r²SCAN+rVV10 predicts that an I atom (in H2ISi; bonded to Si, and to Ti of the surface) of reacted SiH2I2 (split into H2ISi (on O and Ti) and I (on Ti)) on clean anatase TiO₂(101) (surface coverage 0.86 nm⁻²) (remark: other products may be lower) has a d(I–Si) of 2.48 Å, an interatomic distance of the I-Ti bond (adsorbate to substrate) of 3.22 Å and a height above the topmost non-hydrogen atom of the adsorbate-free surface of 2.2 Å.
DFT-r2SCAN predicts that an Mg atom occupying an Ta site in amorphous Ta₄₀W₃₅Si₂₅ (site average) (remark: a learned potential made the glass) has a q_Bader(Mg) of 1.59 e, an atoms-in-molecules (AIM) volume of Mg of 5.0 Å³, a magnetic moment of Mg of 0 μB and a nearest-neighbor distance of Mg of 2.55 Å.
rev-vdW-DF2 gives CH₃CH₂OH* decomposition to CH₂CH₂OH* + H* over Rh(111) in the presence of coadsorbed ethylcyclopentadienyl (EtCp) at 1.9 nm⁻² (surface cell area 1.57 nm²) (remark: not checked against measurements) a ΔE_r (each adsorbed species calculated separately) of -0.02 eV.
DFT-HSE06 predicts that an O atom (bonded to 1 H at 0.98 Å, 1 In at 2.06 Å and 1 Ga at 2.12 Å; bonded to the added H; 1.6 Å into the amorphous InGaZnO4 from the interface) at a Ga vacancy with added H (charge +2; spin moment 2 μB; 2.2 Å into the amorphous InGaZnO4 from the interface) in a stack of amorphous SiO₂ on an amorphous InGaZnO₄ substrate (structural model 2) (remark: one small model of the interface; includes a wider rearrangement of the stack; atoms move off their sites) has an IAO atomic charge of oxygen in the electronic ground state of -0.79 e.
ωB97M-V/SMD//B3LYP-D4 gives the aqueous-phase hydrolysis of the Ge-Si linkage by water in the GeH₂(SiH₃)-SiH₃ cluster representing SiGe (no-adduct direct mechanism, +1 explicit H2O, neat water) (remark: this method missed its lab check; ωB97M-V's barriers for Ge and SiGe are far above those from measured etch rates) a ΔG‡ at 25 °C (maximum rise in G from the reactants or any prior minimum) of 207.6 kJ mol⁻¹ and a log10 of the Eyring rate constant per bond (s⁻¹) in pure water at 25 °C of -23.6.
optB88-vdW//rev-vdW-DF2 predicts that the reaction H2* → 2 H* on Si-terminated tetragonal MoSi2(112) precovered with 8.1 Cl per nm² (1.24 nm² cell) (remark: the same calculation in rev-vdW-DF2 missed its lab check on clean surfaces' barriers; the layer has a lower arrangement that the search missed; the surface itself rearranges; counts from the reactant's rearranged layer; may include a further rebuilding of the surface; DFT didn't follow the whole path; it binds differently on the clean surface) has an E_TS(covered) − E_TS(clean), both relative to the gas phase of 0.15 eV.
optB86b-vdW on r²SCAN geometries gives platinum diffusion by exchange with a vacancy in cubic ruthenium monosilicide [Pm-3m] (Si-site substitutional–vacancy pair, vacancy also on the Si site) (remark: not checked against measurements) a solute–vacancy binding energy (positive = attractive) of 0.01 eV.
DFT-HSE06 gives a cobalt-on-silicon substitution (Co_Si) in zinc blende SiGe (an ordered alloy, charge 0, spin 1/2, about C3v symmetry, nucleus: Co with 4 Ge at 2.35 to 2.40 Å, part of the defect and with the most spin) (remark: transition-metal guests' couplings missed their lab check; may be spin-contaminated; the orbital term is left out, and may be large) a ⁵⁹Co HFC principal value A_ii of least magnitude of 2.05 MHz, a ⁵⁹Co HFC principal value A_ii of intermediate magnitude of -174 MHz, a cobalt-59 hyperfine interaction tensor eigenvalue of greatest magnitude of -174 MHz and a core-polarization contribution to the isotropic hyperfine coupling of ⁵⁹Co of -518 MHz.
PBEsol ΔSCF on r²SCAN+rVV10 geometries gives a V atom (in Cl3V; bonded to 3 Cl, and to 2 O of the surface) of the adsorbed product of the step O-H* + VCl4 → O-VCl3* + HCl on α-cristobalite SiO₂(101) with 4.9 Q³ silanols/nm² (surface coverage 0.61 nm⁻²) (remark: not checked against measurements; the product may have lower forms; less sure, as electrons probably drifted into a level that the hole pulls down; about the mean of a spin-split line; less sure for a transition metal in a compound) a V 2p3/2 binding energy shift vs. gaseous VOCl₃ (reference V bonded to O and 3 Cl) of -1.83 eV.
rev-vdW-DF2 predicts that a bilayer of α-In2Se3-type In2Te3 (fourfold side up) on α-In2Se3-type In2Te3 (fourfold side down) in AbBcA BaCcB stacking (sites lettered from the bottom, anions in capitals) (remark: not checked against measurements; a layer's own planes slip at some shifts, so it may keep its form only by symmetry) has an absolute VBM position (referenced to the vacuum above) of -4.689 eV and a CB edge position vs. top vacuum level of -4.377 eV.
r²SCAN+rVV10 gives interstitial F at the coincidence interface of tetragonal MoSi2(110) with two sheets of graphene (one solute atom per 0.71 nm², matched at 4:13 surface cells, rotated by 13.9°, graphene strained by 2.1% and 1.8%) (remark: the same calculation in r2SCAN missed its lab check; an idealized interface, with no sites tried inside the graphene) a change in Griffith work of interfacial separation per solute atom (Rice-Wang, negative if embrittling), solute on the MoSi₂ fracture surface of -0.69 eV and a change in ideal work of separation per unit area on solute segregation, solute remaining on the MoSi₂ surface of -0.16 J/m^2.
PBEsol + non-self-consistent spin-orbit coupling on rescaled r²SCAN geometries predicts that an unsupported 0.84-nm-thick nanosheet with (100) faces, made of orthorhombic palladium monosilicide [Pnma] ([001] transport at 300 K, 12 atomic layers, two Si-terminated surfaces with an as-cut outer Si–Pd interlayer distance of 0.97 Å) (remark: not checked against measurements) has a conductance per unit width in the ballistic limit (Fermi energy shifted by -0.2 eV) of 3.62 G₀/nm, a conductance per unit width in the ballistic limit (Fermi energy shifted by -0.1 eV) of 3.23 G₀/nm, a conductance per unit width in the ballistic limit (Fermi energy shifted by +0.1 eV) of 3.47 G₀/nm and a conductance per unit width in the ballistic limit (Fermi energy shifted by +0.2 eV) of 4.25 G₀/nm.